Calculated properties

Calculations on BiY3Te2 in C2/m with LDA yield a DOS within ~0.4 eV of E_F of 0.443 states/eV per atom. Calculations on Ag2Au5Hf in Fmmm with MS1 yield a DOS within ~0.4 eV of E_F of 0.318 states/eV per atom. Calculations on the point defect Pb_Bi in BiGa5Sr5 in P-6m2 (1 in 4) with SG4 yield a DOS within ~0.4 eV of E_F of 0.315 states/eV per atom. With HSE06, we obtain for the point defect Ca_Mg in MgSc2CSn in P2/m (1 in 6) a DOS within ~0.4 eV of E_F of 0.092 states/eV per atom. With r²SCAN, we obtain for the point defect v_Zn^{×} in Zn4NbTi in F-43m (24-atom cell) a DOS within ~0.4 eV of E_F of 0.957 states/eV per atom. Calculations on the point defect Cu_Ni (5-fold site) in Ni2TiSi3 in I4/mmm (1 in 16) with GGA-PBEsol (remark: doubtful: it relaxed to a cell whose proportions differ from the given one's by over 8%) yield a DOS within ~0.4 eV of E_F of 0.451 states/eV per atom. With LAK, we obtain for a neutral La vacancy (3-fold site) in La8As5P in I-4 (28-atom cell) a DOS within ~0.4 eV of E_F of 0.754 states/eV per atom. Calculations on a neutral In vacancy in MgInAl in P4/nmm (54-atom cell) with HSE06 (remark: doubtful) yield a DOS within ~0.4 eV of E_F of 0.409 states/eV per atom. Calculations on Cu12Nb2Ti in I4/m with r2SCAN+rVV10 yield a DOS within ~0.4 eV of E_F of 0.542 states/eV per atom. Calculations on a neutral Ti-on-Sn antisite in ScTiSnN in P63mc (32-atom cell) with LAK yield a DOS within ~0.4 eV of E_F of 0.500 states/eV per atom. With LDA, we obtain for the point defect Ge_Ga in GaNiF6 in R-3 (1 in 4) a DOS within ~0.4 eV of E_F of 0.417 states/eV per atom, a spin polarization near E_F of -8.52 %, a total magnetization of the cell of 5.714 μB and a max. atomic spin moment m_s of 1.781 μB. With optB88-vdW, we obtain for Sc4Ge2N in I4/mmm a DOS within ~0.4 eV of E_F of 0.666 states/eV per atom. Calculations on Au substituting for Ir (site 1 of 2) in Ir3Co11 in P-6m2 (16.7% Au) with r²SCAN yield a DOS within ~0.4 eV of E_F of 0.895 states/eV per atom, a spin polarization near E_F of -53.44 %, a total magnetization of the cell of 43.12 μB and a max. atomic spin moment m_s of 2.074 μB. Calculations on NiBiSe in P213 with HSE06 yield a DOS within ~0.4 eV of E_F of 0.384 states/eV per atom. With GGA-PBEsol, we obtain for InNiRh2B in P4/mmm a DOS within ~0.4 eV of E_F of 0.392 states/eV per atom. With r²SCAN, we obtain for FeAl2B2 in P4/mbm a DOS within ~0.4 eV of E_F of 0.321 states/eV per atom, a spin polarization near E_F of 4.50 % and a max. atomic spin moment m_s of 0.498 μB. With GGA-PBEsol, we obtain for Si8C7Ge in Pmm2 a DOS within ~0.4 eV of E_F of 0.068 states/eV per atom. With GGA-PBEsol, we obtain for A15 Nb3Al in Pm-3n a DOS within ~0.4 eV of E_F of 1.268 states/eV per atom. Calculations on the point defect As_Se (site 1 of 2) in In4S3Se2Te in Cm (1 in 6) with r²SCAN yield a DOS within ~0.4 eV of E_F of 0.256 states/eV per atom. With rev-vdW-DF2, we obtain for the point defect In_Al in AlPd2La5 in Fmmm (1 in 4) a DOS within ~0.4 eV of E_F of 1.191 states/eV per atom. With rVV10, we obtain for the point defect As_Se (site 2 of 4) in Mo3TiSe8 in P-6m2 (1 in 24) a DOS within ~0.4 eV of E_F of 0.324 states/eV per atom. With HISS, we obtain for a neutral Nb interstitial in Nb2AuC in R-3m (28-atom cell) a DOS within ~0.4 eV of E_F of 0.380 states/eV per atom. With MN12-SX, we obtain for NiAs-type AlAs a DOS within ~0.4 eV of E_F of 0.140 states/eV per atom. With r²SCAN, we obtain for Hf4InN in P2/m (remark: doubtful: the average over energy may be far from the value at the Fermi level itself, and can even change the other way) a DOS within ~0.4 eV of E_F of 0.544 states/eV per atom.